a (02-21)-oriented Al3 Zn1 Zr2 surface in R-3m, rhombohedral was studied in r²SCAN, where its surface energy per unit area equals 1.9 J/m².
a (0001)-oriented Au1 Zn4 Zr1 surface in P6/mmm, hexagonal was studied in RPBE (remark: on (0001), C next to Au, O to Zn), where its RPBE activation energy for CO₂ dissociation from the gas phase equals 1.827 eV and its CO₂ dissociation TS energy (RPBE) equals 1.83 eV.